EAM (force field) run on intermetallic TaMo₄ (Fmmm, orthorhombic), (0 1 0) face, 6.8 Å thick film finished: surface energy γ = 2.14 J m-2
SevenNet-l3i5 (machine-learned potential) run on Pb₄SnSe₅ (lead tin selenide) (I4/mmm, tetragonal), (1 0 0) face, 4.3 Å thick film finished: surface energy γ = 0.15 J m-2
GGA-PBE run on bcc tantalum, (0 0 1) face, 9.8 Å thick film (remark: doubtful: it includes the strain energy of another functional's geometry) finished: surface energy γ = 2.51 J m-2 [measured: Ta (bcc, Im-3m): mean surface energy = 2.9 J/m² (best value, extrapolated to 0 K)]
PET-MAD-S 1.6 (machine-learned potential) run on In₂GaAs₂Sb (Imm2, orthorhombic), (0 1 0) face, 6.4 Å thick film finished: surface energy γ = 0.63 J m-2
GGA-PBE run on RhNiAs (rhodium nickel arsenide) (P4/nmm, tetragonal), (1 0 0) face, 8.9 Å thick film (remark: doubtful: it includes the strain energy of another functional's geometry) finished: surface energy γ = 1.43 J m-2
DFT-LDA run on AlN (aluminum nitride) (F-43m, cubic), (1 1 0) face, 9.2 Å thick film finished: surface energy γ = 2.61 J m-2
GGA-PBE run on intermetallic TiAl₂ (Cmmm, orthorhombic), (1 0 0) face, 11.8 Å thick film finished: surface energy γ = 1.74 J m-2
PET-MAD-S 1.6+D3(BJ) (machine-learned potential) run on AlBN₂ (P3m1, trigonal), (11-20) face, 5.7 Å thick film finished: surface energy γ = 0.93 J m-2